DFT (PBEsol) predicts that BiSbGeO₅ (#8) has an energy of mixing ΔE_mix (reference states: Bi₂GeO₅ and Sb₂GeO₅, both in space group Cmc21) of 4.620 meV/atom.